{"formula": "Pt-Al compound Pt2Al3", "sg": "P-3m1, trigonal", "case": "freestanding NW (wire axis ∥ [0001], D = 1.25 nm), 40 atoms per unit cell, composition Al24Pt16", "xc": "r2SCAN", "mean change in bond length after relaxation, relative to the as-cut structure [%]": -1.0, "maximum transverse internuclear separation d_max in the wire [Å]": 11.9}
{"formula": "non-crystalline In-Zn oxide of metal composition In:Zn = 1:5", "case": "O atom (bonded to 4 Zn at 1.94 to 2.03 Å) (the lower in coupling of 2 such), defect-free, melt-quenched sample 5", "xc": "r²SCAN with semicore states", "remark": "such values missed their lab check; a learned potential made the glass", "¹⁷O quadrupolar coupling constant C_Q [MHz]": -1.78}
{"formula": "low quartz (SiO2)", "case": "Zr-vacancy pair (Zr_Si–Va_Si), spin state with total moment 1 μB for defect charge -1 and 0 μB for defect charge -2", "xc": "HISS", "remark": "the same atoms are lower as another defect; it has rearranged away from the named sites; such values missed their lab check", "classical (Franck-Condon) emission energy for radiative electron capture at charge -1 [eV]": 2.15, "E_abs for electron photoemission to the conduction band from q = -2 (vertical) [eV]": 5.73, "classical (Franck-Condon) emission energy for radiative hole capture at charge -2 [eV]": 3.24, "vertical optical ionization energy, hole to the valence band, initial charge state -1 [eV]": 6.83}
{"formula": "non-crystalline Ga-Zn oxide of metal composition Ga:Zn = 2:1", "case": "O atom (bonded to 2 Ga and 1 Zn; 3.32 Å from the defect) at an O vacancy holding two H (charge +2; as one H on metal and a hydroxyl; the missing O was bonded to 2 Ga and 2 Zn; nearest metals Ga at 1.7 Å, Ga at 2.3 Å, Zn at 2.4 Å, Zn at 2.5 Å and Ga at 3.5 Å)", "xc": "r2SCAN", "remark": "not checked against measurements; a learned potential made the glass; without the cell's charged background, about 0.2 eV higher per unit of positive charge; with the core hole its sign may differ", "initial-state oxygen 1s core-electron binding energy minus its mean value in the film without defects [eV]": 0.26, "O 1s binding energy shift without final-state effects, relative to the same atom in the absence of the defect [eV]": 0.06}
{"formula": "SiCl4* → SiCl3* + Cl* on Si-terminated C54-TiSi2(111) with 5.9 I/nm² preadsorbed", "case": "1.36 nm² of surface per periodic cell", "xc": "r²SCAN+rVV10//rev-vdW-DF2", "remark": "the same calculation in rev-vdW-DF2 missed its lab check on clean surfaces' barriers; the layer has a lower arrangement that the search missed; the barrier may be too high, as the path starts above the reactants' lowest state; the layer rearranges into a higher form than its reference, and a lower one may exist; DFT didn't follow the whole path", "energy barrier for the surface reaction from the adsorbed initial state [eV]": 2.13, "ETS − E(gas-phase reactant) [eV]": 1.77, "ΔEa,app (covered − clean), with gas-phase reference states [eV]": 1.41}
{"formula": "aqueous oxidation of the Si-Sb bond of SiH2(OH)-SbH2 (a cluster model of antimony-doped silicon) by peracetic acid with HF", "case": "one-step oxidation mechanism, with 3 additional explicit waters, etchant as a preformed complex at 1 M", "xc": "r²SCAN-D4/SMD//B3LYP-D4", "remark": "this method missed its lab check; the change with temperature is unreliable", "base-10 logarithm of the per-bond Eyring rate in s⁻¹ at 80 °C and a pre-associated etchant concentration of 1 mol L⁻¹": 2.7}
{"formula": "tetragonal SrTiO3", "sg": "I4/mcm, tetragonal", "case": "Cr-on-Ti substitution (Cr_Ti), charge +2, atom: O with 1 Cr at 1.71 Å, 1 Ti at 2.21 Å and 4 Sr at 2.78 to 2.84 Å, 1.7 Å from the defect", "xc": "r2SCAN", "remark": "metastable, as the same atoms form a lower defect", "net Bader charge on O in the ground state [e]": -1.03, "change in O Bader charge relative to the perfect crystal [e]": 0.28}
{"formula": "gaseous V(NtBu)I3", "case": "name: (tert-butylimido)triiodovanadium", "xc": "B2GP-PLYP-D3(BJ)//ωB97X-D3(BJ)", "remark": "not checked against measurements", "adiabatic ionization energy (AIE) [eV]": 8.80}
{"formula": "GeTe", "sg": "R3m", "case": "polar rhombohedral structure, in shear on (01-1-1) along [10-11], other stresses relaxed", "xc": "RPBE", "true shear stress τ at γ = 1.4% [GPa]": 0.23, "true shear stress τ at γ = 2.4% [GPa]": 0.42, "true shear stress τ at γ = 3% [GPa]": 0.51, "true shear stress τ at γ = 3.5% [GPa]": 0.62, "true shear stress τ at γ = 4.4% [GPa]": 0.67, "true shear stress τ at γ = 4.8% [GPa]": 0.72}
{"formula": "initially bare 4H-SiC(11-20), after adsorbing 7.5 HCl per nm²", "case": "removal of one surface atom as CCl4(g), 1.07 nm² cell", "xc": "r²SCAN+rVV10", "remark": "not checked against measurements; an upper bound", "lowest removal energy found among the sites, with any ligands supplied by the surface [eV]": 14.26}
{"formula": "Zn at the Σ5 (310)[001] symmetric tilt grain boundary in bcc Mo", "case": "substituted for Mo, areal solute concentration 6.37 atoms/nm²", "xc": "r2SCAN", "remark": "the solute changed the boundary's structure", "minimum Zn–Mo separation [Å]": 2.56, "min. Zn-Zn interatomic distance, d_min [Å]": 3.15, "q_Bader(Zn solute) [e]": -0.47, "grain boundary expansion relative to the clean boundary, measured along the boundary normal [Å]": -0.27}
{"formula": "zinc-blende GaAs", "sg": "F-43m, cubic", "case": "Si-H pair (Si_Ga–H_i), lowest formation energy configuration for each q", "xc": "HSE06", "Ω_rel at q = 0 [Å^3]": -1.5, "dE_f/dε for biaxial strain in the (001) plane, tension positive, q = 0 [meV/%]": 8, "lowest slope of formation energy vs. tensile strain among defect orientations, uniaxial stress along [110], charge 0 [meV/%]": 1, "strain derivative of the defect formation energy for uniaxial stress along [110] (tensile strain positive), charge state 0, maximum over defect orientations [meV/%]": 6}
{"formula": "clean (110) facet of NiAl", "case": "ordered monolayer of the phosphonic acid C6H7O3P (R-PO(OH)2 → RPO3* + H2, R = phenyl), packing density 4.33 molecules/nm², 2 per supercell", "xc": "rev-vdW-DF2", "remark": "this kind of calculation missed its lab check; such changes were mostly too negative", "work function difference (coated minus uncoated) [eV]": -2.15}
{"formula": "non-crystalline In-Ga oxide of metal composition In:Ga = 1:5", "case": "O atom (bonded to 1 In and 2 Ga; 3.59 Å from the defect) at interstitial H (charge -1; as a hydroxyl; nearest metals Ga at 2.2 Å, Ga at 2.3 Å, In at 2.7 Å, Ga at 3.3 Å and Ga at 3.6 Å)", "xc": "HSE06 on r²SCAN geometries", "remark": "such values missed their lab check; a learned potential made the glass; the structure isn't a minimum in HSE06; it may ionize in a larger cell; metals trap two of the electrons, and in HSE06 such forms are almost never as stable as charge +1", "¹⁷O quadrupolar coupling constant C_Q [MHz]": 5.53}
{"formula": "post-reaction complex of the ligand exchange TiHI3 + SiH4 → TiH2I2 + SiH3I in the gas phase", "case": "calculated as a singlet", "xc": "ωB97M-V//ωB97X-D3(BJ)", "remark": "not checked against measurements", "enthalpy change from the free reactants at 298 K [kJ mol⁻¹]": 58.1}
{"formula": "distorted, bare (100) slab of cubic TaN", "case": "Si atom (bonded to 4 F, and to N and Ta of the surface) of intact adsorbed SiF4, areal coverage of 0.65 per square nanometer", "xc": "r²SCAN ΔSCF on r²SCAN+rVV10 geometries", "remark": "not checked against measurements; the thin slab distorts; the surface is metastable, as it has a lower form; partly dissociated, with a bond stretched by over 18%; the slab is probably too thin, so it may be 0.4 eV off", "shift in Si 2p3/2 core ionisation energy (binding energy plus adsorbate-free surface work function) relative to silicon attached to 4 F in SiF4 gas [eV]": -5.95, "Si 2p3/2 binding-energy shift excluding final-state relaxation, with the pre-adsorption surface work function added (reference: Si bonded to 4 F in gas-phase SiF4) [eV]": -1.87, "final-state (FS) term of the Si 2p3/2 CLS (ref. Si bound to 4 F in SiF4 gas, adsorbate-free surface WF added) [eV]": -4.08}
{"formula": "elementary step Al(CH3)Cl2* + * → Al(CH3)Cl* + Cl* on Ni2Al3(10-11) with Al termination", "xc": "RPBE//rev-vdW-DF2", "remark": "this method puts whole depositions too far uphill", "reaction energy with each species adsorbed separately [eV]": 0.10}
{"formula": "reaction Ti(CH3CH(CH3)O)* → TiO* + CH3CHCH3* on N/Ti-terminated TiN(100)", "xc": "harmonic transition-state theory on RPBE//rev-vdW-DF2", "lg(k_fwd/s⁻¹) at 200 °C": 5.1, "lg(k_fwd/s⁻¹) at 300 °C": 6.6, "lg(k_fwd/s⁻¹) at 400 °C": 7.7, "log10 kb (s⁻¹ per site, unit coverages) at 300 °C": 1.3}
{"formula": "freestanding (001)-oriented monoclinic ZrO2 (P21/c) thin film with a thickness of 6 cation layers", "case": "2×1 cell, bare faces, 2 aluminum in place of zirconium and 1 oxygen vacancy per 54 Å² cell, dopants in the first cation layer from the surface", "xc": "r²SCAN on r²SCAN+rVV10 geometries", "remark": "not checked against measurements", "Al incorporation energy with corundum as the source and monoclinic ZrO2 as the sink [eV per Al]": 0.268, "change in vacuum-level offset upon doping (face nearer the dopants minus far face) [eV]": 0.03}
{"formula": "(112)[1-10] symmetric tilt grain boundary in C11b WSi2", "case": "tensile loading along the GB normal, 0 K, lateral cell constrained, 42 sites, minimum in-plane width 4.5 Å, GBs 14 Å apart", "xc": "RPBE", "remark": "not checked against measurements", "(σ_max − σ_max,bulk)/σ_max,bulk, bulk pulled the same way in its primitive cell [%]": -28.8}
{"formula": "C", "sg": "Fd-3m, cubic", "case": "S-S pair (S_C–S_C), charge +1, spin 1/2, about C2h symmetry, nucleus: C with 4 C at 1.51 to 1.56 Å, 2.56 Å from the atom with the most spin, mean of 4 alike", "xc": "r²SCAN on HSE06 geometries", "site spin magnetisation (Voronoi-cell integration) [electrons]": 0.013}
{"formula": "c-In2O3", "case": "Hf-O pair (Hf_In–O_i), lowest formation energy configuration for each q", "xc": "r2SCAN", "remark": "the pair may not be bound; one charge would lose its carrier to a band; not checked against measurements", "(+1/+2) defect level above the top of the valence band [eV]": -0.33, "pressure coefficient of the (+2/+1) transition level relative to the valence band maximum [meV/GPa]": -15, "pressure coefficient of the depth of the (+2/+1) charge transition level below the conduction band edge [meV/GPa]": 49}
{"formula": "clean Ge(111)-2×2 with adatoms", "case": "reaction SbH3(g) → SbH2* + H* (dissociative adsorption; SbH2 goes to the Ge adatom and H to the Ge rest atom) at an adatom and the nearest rest atom (bare Ge and bare Ge), 1.66 nm² cell", "xc": "transition-state theory on HSE06-D3(BJ)//r²SCAN+rVV10", "remark": "r2SCAN+rVV10 missed its lab check on barriers; a barrierless path may exist; a lower path may exist", "log10 of the reaction rate per free site in s⁻¹ from the gas at 1 Torr and 300 °C": 3.3, "log10 of the reaction rate per free site in s⁻¹ from the gas at 1 Torr and 400 °C": 3.1, "log10 of the reaction rate per free site in s⁻¹ from the gas at 1 Torr and 500 °C": 3.0, "log10 k_ads→TS (k in s⁻¹) at 300 °C": 8.5, "log10 k_ads→TS (k in s⁻¹) at 400 °C": 8.9, "log10 k_ads→TS (k in s⁻¹) at 500 °C": 9.2}
{"formula": "monoclinic Ga2O3", "case": "Sb-on-Ga substitution (Sb_Ga), on Ga bonded to 6 O at 2.00 Å on average, magnetization 1 μB per cell at charge +1 and 0 μB per cell at charge 0", "xc": "DD-r²SCAN", "remark": "one charge is never the lowest (negative U)", "(0/+1) defect level above the top of the valence band [eV]": 4.08, "(0/+1) defect level below the bottom of the conduction band [eV]": 1.46}
{"formula": "ordered PbZr0.5Ti0.5O3", "sg": "R3m, rhombohedral", "case": "Fe in an interstitial position (Fe_i)", "xc": "r2SCAN", "remark": "a lower state may be missing", "number of unpaired electrons per defect of charge +5": 3, "number of unpaired electrons per defect of charge +4": 4, "number of unpaired electrons per defect of charge +3": 3, "number of unpaired electrons per defect of charge 0": 2, "on-site magnetic moment of Fe in the +5 charge state, integrated over the PAW sphere [μB]": 2.75, "on-site magnetic moment of Fe in the +4 charge state, integrated over the PAW sphere [μB]": 2.98}
{"formula": "ferroelectric t-PbZr0.5Ti0.5O3(001) (space group P4mm) between O-terminated IrO2(101) electrodes in short circuit", "case": "11 cation planes thick, ending in (Zr,Ti)O2, ordered alloy, rutile IrO2 strained to fit the film, abrupt single-domain model", "xc": "r²SCAN+rVV10", "remark": "not checked against measurements; the electrode is strained by up to 5.9%; an electrode reconstructed", "out-of-plane polarization of the mid-film structure, evaluated at zero field [μC cm⁻²]": 60.9, "electric displacement field (D) at the film midplane [μC cm⁻²]": 57.9, "out-of-plane strain at the film centre with respect to bulk constrained to the same in-plane lattice [%]": -2.1}
{"formula": "amorphous In-Zn oxide (In:Zn = 5:1)", "case": "In atom (with a share of the trapped electrons; neighbours O at 2.14, 2.21, 2.22 and 2.32 Å; nearest metal In at 2.85 Å; 2.85 Å from the defect) at interstitial H (charge -1; as a hydroxyl; nearest metals Zn at 2.5 Å, In at 2.6 Å, In at 2.9 Å, In at 2.9 Å and In at 3.0 Å)", "xc": "LAK on r²SCAN geometries", "remark": "such values missed their lab check, which had only other elements; a learned potential made the glass; it may ionize in a larger cell; metals trap two of the electrons, and in HSE06 such forms are almost never as stable as charge +1", "C_Q (e²qQ/h) of ¹¹⁵In [MHz]": -216, "electric-field-gradient (EFG) asymmetry η": 0.53}
{"formula": "amorphous mixed oxide of indium, gallium and zinc in the atomic proportions 3:2:1", "case": "O atom (neighbours In at 2.04 Å (which has 6 O), In at 2.07 Å (5 O), In at 2.12 Å (6 O); 2.58 Å from the defect) at an O vacancy (charge 0; the missing O was bonded to 3 In and 1 Ga; nearest metals Ga at 1.6 Å, In at 2.0 Å, In at 2.6 Å, In at 2.6 Å and In at 3.6 Å)", "xc": "r2SCAN", "remark": "such values missed their lab check; a learned potential made the glass", "¹⁷O quadrupolar coupling constant C_Q [MHz]": 5.04, "electric-field-gradient (EFG) asymmetry η": 0.12}
{"formula": "InGaZnO4 in a low-density amorphous state at 5.53 g/cm³", "case": "In atom (with a share of the trapped electrons; neighbours O at 2.22, 2.23 and 2.26 Å; H at 1.82 Å; nearest metal In at 2.84 Å; 1.82 Å from the defect) at an O vacancy with one H 2.5 Å away (charge -1; as H on metal; the missing O was bonded to 4 In; the metals nearest to the vacant site are In at 1.9 Å, In at 2.0 Å, In at 2.5 Å, In at 2.7 Å and Ga at 3.6 Å)", "xc": "LAK ΔSCF on r²SCAN geometries", "remark": "not checked against measurements; a learned potential made the glass; metals trap two of the electrons, and in HSE06 such forms are almost never as stable as charge +1; includes a lasting rearrangement of the glass; without the cell's charged background, about 0.2 eV higher per unit of positive charge", "In 3d binding energy relative to the average for indium in the defect-free film [eV]": -0.27}
{"formula": "amorphous mixed oxide of indium, gallium and zinc in the atomic proportions 10:1:1", "case": "O atom (bonded to 5 In at 2.17 to 2.56 Å), defect-free, melt-quenched sample 5", "xc": "LAK on r²SCAN geometries", "remark": "such values missed their lab check; a learned potential made the glass", "¹⁷O quadrupolar coupling constant C_Q [MHz]": 2.49}
{"formula": "tantalum boride TaB2", "sg": "P6/mmm, hexagonal", "case": "W-on-Ta substitution (W_Ta)", "xc": "PBEsol on r²SCAN geometries", "remark": "not checked against measurements", "W impurity formation energy, referenced to bulk W and bulk Ta [eV]": 1.85}
{"formula": "non-crystalline In-Zn oxide of metal composition In:Zn = 2:1", "case": "In atom (bonded to 6 O; to 5 O without the defect; 2.69 Å from the defect) at an O vacancy holding two H (charge +2; as one H on metal and a hydroxyl; the missing O was bonded to 3 In and 1 Zn; nearest metals In at 2.1 Å, In at 2.1 Å, In at 2.6 Å, Zn at 2.9 Å and In at 3.2 Å)", "xc": "LAK on r²SCAN geometries", "remark": "such values missed their lab check, which had only other elements; a learned potential made the glass", "C_Q (e²qQ/h) of ¹¹⁵In [MHz]": 288}